First-principles data

Q: What does HSE06 give for V_Si near the fully strained Si0.75Ge0.25/Si(001) heterointerface (2.0 Å into Si from interface 1, 4-fold Si-coordinated site) (remark: one site in one model)?
A: The spin-only total magnetic moment of the supercell, charge state -2 is 0.00 μ_B and the shortest Si···Si separation across the vacancy, charge state -2 is 2.57 Å.

Task: estimate the PBE0-D3(BJ) result for the gas-phase reaction [Ti(OiPr)4]2 → 2 Ti(OiPr)4 (remark: not checked against measurements).
Answer: enthalpy of dissociation at 298 K 80.3 kJ mol⁻¹ and reaction entropy change at 298 K, 1 bar 256 J/(mol K)